r2SCAN run on Mg3RhAg2 (space group P-3m1), (10-10) surface, 11.8 Å film finished: density of electronic states g(E) within roughly 0.2 eV on either side of the Fermi level = 0.368 states/eV per atom
r2SCAN run on Ta3Mo5 (100) (space group I4mm, #107), 4.5 Å thick layer finished: density of electronic states g(E) within roughly 0.2 eV on either side of the Fermi level = 1.205 states/eV per atom
HSE06 run on TaPd (110) (space group P4/mmm, #123), 5.9 Å thick layer finished: density of electronic states g(E) within roughly 0.2 eV on either side of the Fermi level = 0.603 states/eV per atom
PBEsol run on Nb4V2Mo3 (space group P-3m1, #164) finished: density of electronic states g(E) within roughly 0.2 eV on either side of the Fermi level = 1.000 states/eV per atom
r2SCAN run on Rh4Ni (110) (space group I4/m, #87), 12.5 Å thick layer finished: density of electronic states g(E) within roughly 0.2 eV on either side of the Fermi level = 1.591 states/eV per atom
BEEF-vdW run on WCoPt2 (space group I4/mmm), (100) surface, 7.5 Å film finished: density of electronic states g(E) within roughly 0.2 eV on either side of the Fermi level = 0.989 states/eV per atom, spin polarization near the Fermi level = -39.53 %, highest spin moment of any atom = 1.617 μ_B
r2SCAN run on MnNi2Al3, (110)-cut slab, around 8 angstroms thick, outermost aluminum swapped out for indium finished: density of electronic states g(E) within roughly 0.2 eV on either side of the Fermi level = 0.441 states/eV per atom, spin polarization near the Fermi level = -8.82 %, highest spin moment of any atom = 3.454 μ_B
PBEsol run on InAu2Sb (100) (space group Pmmn, #59), 6.5 Å thick layer finished: density of electronic states g(E) within roughly 0.2 eV on either side of the Fermi level = 0.342 states/eV per atom
r2SCAN run on MoCo2Al (space group Fm-3m, #225) finished: density of electronic states g(E) within roughly 0.2 eV on either side of the Fermi level = 0.572 states/eV per atom, mean carrier speed at the Fermi energy = 3.000 10⁵ m/s, spin polarization near the Fermi level = 94.04 %, highest spin moment of any atom = 1.346 μ_B
LDA run on ScGa (space group Cmcm), (100) surface, 15.8 Å film finished: density of electronic states g(E) within roughly 0.2 eV on either side of the Fermi level = 0.966 states/eV per atom
HSE06 run on Y5CuGa4 (110) (space group P4/mmm, #123), 7.4 Å thick layer finished: density of electronic states g(E) within roughly 0.2 eV on either side of the Fermi level = 0.697 states/eV per atom
HSE06 run on Mn2FeNi (space group I-4m2, #119) finished: density of electronic states g(E) within roughly 0.2 eV on either side of the Fermi level = 0.273 states/eV per atom, spin polarization near the Fermi level = -24.76 %, highest spin moment of any atom = 3.648 μ_B
vdW-DF3-opt2 run on Pt4B (0001) (space group R-3m, #166), 15.8 Å thick layer finished: density of electronic states g(E) within roughly 0.2 eV on either side of the Fermi level = 0.728 states/eV per atom
PBEsol run on Ti3Sb (101) (space group I4/mcm, #140), 9.3 Å thick layer finished: density of electronic states g(E) within roughly 0.2 eV on either side of the Fermi level = 1.148 states/eV per atom
SOGGA run on Ir3Cu4Al3 (100) (space group P2/m, #10), 22.5 Å thick layer (remark: doubtful: the cells may differ in a second way, such as a distortion that only some of them made, so their differences needn't come from the stated change) finished: density of electronic states g(E) within roughly 0.2 eV on either side of the Fermi level = 0.457 states/eV per atom
PBEsol run on AgCuAu2Sn2 (100) (space group Immm, #71), 4.0 Å thick layer (remark: doubtful) finished: density of electronic states g(E) within roughly 0.2 eV on either side of the Fermi level = 0.371 states/eV per atom
LDA run on GeSeTe (space group P3m1, #156), two-dimensional crystal, 2 ML finished: density of electronic states g(E) within roughly 0.2 eV on either side of the Fermi level = 0.647 states/eV per atom
r2SCAN run on Y4CS3 (space group I4/mmm), (100) surface, 8.1 Å film (remark: doubtful) finished: density of electronic states g(E) within roughly 0.2 eV on either side of the Fermi level = 0.241 states/eV per atom
HSE06 run on TiCoAl (110) (space group Cmcm, #63), 10.9 Å thick layer finished: density of electronic states g(E) within roughly 0.2 eV on either side of the Fermi level = 0.523 states/eV per atom
r²SCAN+rVV10 run on CaPdAuGa2 (100) (space group P4/nmm, #129), 8.4 Å thick layer (remark: doubtful) finished: density of electronic states g(E) within roughly 0.2 eV on either side of the Fermi level = 0.616 states/eV per atom
HSE06 run on AuCuZn2 (space group Pmmn, #59) finished: density of electronic states g(E) within roughly 0.2 eV on either side of the Fermi level = 0.225 states/eV per atom
rev-vdW-DF2 run on Mg3Pd2In (110) (space group P4/mmm, #123), 4.4 Å thick layer finished: density of electronic states g(E) within roughly 0.2 eV on either side of the Fermi level = 0.585 states/eV per atom
SOGGA run on Ta2Co6B (space group Fm-3m, #225) finished: density of electronic states g(E) within roughly 0.2 eV on either side of the Fermi level = 0.653 states/eV per atom, spin polarization near the Fermi level = -31.08 %, highest spin moment of any atom = 0.163 μ_B
PBEsol run on MnFeB2 (space group Amm2), (010) surface, 4.3 Å film finished: density of electronic states g(E) within roughly 0.2 eV on either side of the Fermi level = 0.802 states/eV per atom, spin polarization near the Fermi level = -35.33 %, highest spin moment of any atom = 2.578 μ_B
r²SCAN+SOC run on Ba3CaMg2 (110) (space group P4/mmm, #123), 9.0 Å thick layer finished: density of electronic states g(E) within roughly 0.2 eV on either side of the Fermi level = 1.357 states/eV per atom
HISS run on ZrAg4 (space group Immm, #71) finished: density of electronic states g(E) within roughly 0.2 eV on either side of the Fermi level = 0.361 states/eV per atom
PBEsol run on OsAl (space group Pm-3m), (110) surface, 8.5 Å film finished: density of electronic states g(E) within roughly 0.2 eV on either side of the Fermi level = 0.893 states/eV per atom
r2SCAN run on Sc2AsSe (11-20) (space group R-3m, #166), 7.6 Å thick layer finished: density of electronic states g(E) within roughly 0.2 eV on either side of the Fermi level = 0.605 states/eV per atom
r2SCAN run on Nb8In (space group I4/mmm), (100) surface, 4.9 Å film (remark: doubtful) finished: density of electronic states g(E) within roughly 0.2 eV on either side of the Fermi level = 0.909 states/eV per atom
PBEsol run on La3Cu4P4O2 (space group I4/mmm), (101) surface, 7.9 Å film finished: density of electronic states g(E) within roughly 0.2 eV on either side of the Fermi level = 0.251 states/eV per atom
OFR2 run on LaRhPdGa2 (space group P4/nmm) finished: density of electronic states g(E) within roughly 0.2 eV on either side of the Fermi level = 0.546 states/eV per atom
r2SCAN run on CsKPt2O4 (space group Amm2, #38) finished: density of electronic states g(E) within roughly 0.2 eV on either side of the Fermi level = 0.566 states/eV per atom